- VSb2 on 6H-SiC(000-1): r²SCAN with HSE06 band edges (remark: this method failed its lab check) barrier height Φ_Bn 0.93 eV, barrier height Φ_Bp 1.98 eV
- Im-3m Ta(111) on R-3m BaNiF6(11-20): r²SCAN+rVV10 with HSE06 band edges (remark: this method failed a lab check: a barrier's change between two metals on one substrate) barrier height Φ_Bn 0.49 eV, barrier height Φ_Bp 3.49 eV